Computed values

With r²SCAN, we obtain for BaLa2In2 in P4/mbm a net magnetic moment μ of 0.07 μB per atom.

Calculations on ScMgCoPt in F-43m with r²SCAN yield a net magnetic moment μ of 0.00 μB per atom.

Calculations on Mg2MnNi3 in P63/mmc with r²SCAN yield a net magnetic moment μ of 0.67 μB per atom.

Calculations on Ni2CrS4 in Imma with r²SCAN yield a net magnetic moment μ of 0.30 μB per atom.